Crystal & System & Method & Remark & Result \\
\hline
an extra Ru atom in amorphous Al2SiO5 & charge -1, mean over cells' lowest sites & DFT-r2SCAN & this method missed its lab check; a learned potential made the glass & NN distance around Ru 2.11 Å \\
phosphorus-doped germanium (Fd-3m) with a substitutional dopant concentration of 6.8×10²⁰ cm⁻³ (1.56 at.%) & periodic charge-neutral doping, pristine r2SCAN lattice constants, SOC not included, using the L-valley conduction band edge & HSE06 on r2SCAN geometries & not checked against measurements & rigid-band E$_F$ − E$_{CBM}$ of the pure host at equal electron concentration 0.401 eV; density of states at the Fermi energy for a rigid-band model of the pristine host with equal electron density 4.5e+21 per eV per cm³ \\
Ta at the Σ11 [1-10] symmetric tilt grain boundary with (113) boundary plane in fcc Ir & boundary loaded with 1.17 solute atoms per nm² & DFT-r2SCAN & this method missed its lab check & most negative segregation energy among the sites, from the most stable site in bulk Ir (negative = attractive) -0.07 eV \\
one added water molecule (whole or as two hydroxyls) in amorphous Ga-Zn oxide (Ga:Zn = 2:1) & at a site beside a void where it rests at charge 0 as two hydroxyls, with O bonded to Zn at 2.03 Å, Zn at 2.10 Å, Zn at 2.11 Å, and O bonded to Ga at 1.88 Å, Zn at 2.09 Å & HISS & a learned potential made the glass; not checked against measurements, and a related check on crystals missed; one site in one model & energy of the hydroxyl pair with respect to the undissociated molecule -0.20 eV \\
neutral V atom interacting with a neutral Sr atom in vacuum & lowest state identified, atoms colliding head-on, vs. initial relative kinetic energy & scalar-relativistic LDA & not checked against measurements & closest-approach distance at 1000 eV 0.569 Å; closest-approach distance at 3000 eV 0.3918 Å \\
dissociative electron capture by gaseous Te(SH)$_2$ to form the Te(SH)⁻ anion and neutral SH & - & r2SCAN-D4//ωB97X-D3(BJ) & not checked against measurements & thermodynamic energy threshold E$_{thr}$ at 0 K 0.22 eV \\
pyridine adsorbed on Si(100)-(2×1), with one OH and one H on each dimer, and every OH on the same side of the row & coverage 0.85 per nm², intact & RPBE-D3//r2SCAN+rVV10 & not checked against measurements & electronic adsorption energy ΔE$_{ads}$, exothermic negative -0.68 eV \\
Ru(0001) with 4.0 Cl per nm² on its terrace & etch step *RuOCl2 + *Cl → RuOCl3(g) (the Ru is an adatom, and takes Cl from the terrace), 1.01 nm² cell & RPBE//r2SCAN+rVV10 & not checked against measurements; the saddle may be that of another motion & activation barrier 0.72 eV; activation energy of the reverse reaction, measured from the adsorbed products 0.06 eV \\